HSE06+SOC run on CaAl₂Ge₂ [P3̄m1, #164] finished: undoped a-axis Seebeck coefficient at 300 K = -82 μV/K, undoped a-axis Seebeck coefficient at 600 K = -102 μV/K, undoped a-axis Seebeck coefficient at 900 K = -109 μV/K, Sc (undoped, 300 K) = 35 μV/K, Sc (undoped, 600 K) = 72 μV/K, Sc (undoped, 900 K) = 89 μV/K
HSE06+SOC run on BiAsSe₃ [P2₁/m, #11] finished: undoped electrical conductivity over relaxation time at 300 K = 0.0045 ×10¹⁸ per Ω m s, undoped electrical conductivity over relaxation time at 600 K = 0.22 ×10¹⁸ per Ω m s, undoped electrical conductivity over relaxation time at 900 K = 1.1 ×10¹⁸ per Ω m s